{"compound": "CuPtCd4", "space_group": "P4/mmm", "method": "r2SCAN-L", "remark": "doubtful", "E_mix (ref. PtCd2 and CuCd2, both Fm-3m) [meV/atom]": 6.859}